BiGa(BO3)2 (#167) by r2SCAN → enthalpy of formation -2.15 eV per atom
HfMn2Al5 (#139) by r2SCAN → enthalpy of formation -0.39 eV per atom